Simulation summary

tetragonal Au6 Ge1 Mg1 (space group No. 123) was studied in DFT-r2SCAN, where its electronic DOS at the Fermi energy equals 0.33 per eV per atom.

tetragonal Ag1 Hf4 Zn1 (space group No. 123) was studied in DFT-r2SCAN, where its electronic DOS at the Fermi energy equals 0.51 per eV per atom.

orthorhombic Ti2 Y1 (space group No. 63) was studied in DFT-r2SCAN, where its electronic DOS at the Fermi energy equals 0.74 per eV per atom.

Within DFT-r2SCAN, bcc Nd (space group Im-3m) is found to have an electronic DOS at the Fermi energy of 1.52 per eV per atom.

Within DFT-r2SCAN, cubic Ir1 Rh1 Zn1 Zr1 (space group No. 216) is found to have an electronic DOS at the Fermi energy of 0.12 per eV per atom.

tetragonal Al1 Hf3 Zn2 (space group No. 123) was studied in DFT-r2SCAN, where its electronic DOS at the Fermi energy equals 0.55 per eV per atom.

Within DFT-r2SCAN, orthorhombic Co1 Rh2 Sc5 (space group No. 55) is found to have an electronic DOS at the Fermi energy of 0.42 per eV per atom.

Within DFT-r2SCAN, hexagonal Ga1 Sc2 (space group No. 194) is found to have an electronic DOS at the Fermi energy of 0.82 per eV per atom.